{"compound": "LiO", "space_group": "P42/mnm", "system": "neutral interstitial hydrogen atom (H_i), supercell of 32 atoms, under lithium-rich conditions", "method": "GGA-PBEsol", "formation energy [eV]": -0.88}
{"compound": "FePt3Ga", "space_group": "C2/c", "method": "HISS", "net magnetic moment [μB per atom]": 0.86}
{"compound": "GaHf4Zn", "space_group": "P4/mcc", "system": "(101) slab, 8.1 Å thick film", "method": "r²SCAN", "work function [eV]": 3.73}
{"compound": "Ba2ThAg2Se5", "space_group": "C2/m", "system": "(010) surface, 8.7 Å film", "method": "HSE", "electron affinity [eV]": 2.93}
{"compound": "Ca2CrN3", "space_group": "P-1", "system": "(100) slab, 9.4 Å thick film", "method": "revTPSS", "remark": "doubtful: it includes the strain energy of another functional's geometry", "surface energy [J/m²]": 1.12}
{"compound": "BaNiP2V", "space_group": "I-4m2", "method": "SOGGA", "density of states within about 0.4 eV of the Fermi level [states/eV per atom]": 0.545, "spin polarisation near the Fermi level [%]": 29.45, "largest spin moment on one atom [μB]": 0.971}
{"compound": "CoPt3", "space_group": "P4/mmm", "system": "(110) slab, 5.8 Å thick film", "method": "GGA-PBEsol", "work function [eV]": 5.53}
{"compound": "Ba3O9Pb2Sc", "space_group": "P-3m1", "system": "neutral lead vacancy defect (VPb), 30-atom supercell, referenced to the pure elements", "method": "HSE", "remark": "doubtful: it includes the strain energy of another functional's geometry", "formation energy [eV]": 9.29}
{"compound": "Ag2AlTi", "space_group": "Fm-3m", "method": "r²SCAN+rVV10", "calculated band gap [eV]": 0.00}
{"compound": "CoMoTiV", "space_group": "P4mm", "method": "HISS", "density of states within about 0.4 eV of the Fermi level [states/eV per atom]": 0.422}
{"compound": "delafossite LaCuO2", "space_group": "R-3m", "system": "Cd substituting for La, 1 in 8", "method": "GGA-PBEsol", "net spin moment of the cell [μB]": 0.992, "largest spin moment on one atom [μB]": 0.089}
{"compound": "Pd2SiY", "space_group": "P63/mmc", "system": "(10-10) slab, 7.3 Å thick film", "method": "AM05", "density of states within about 0.2 eV of the Fermi level [states/eV per atom]": 0.766}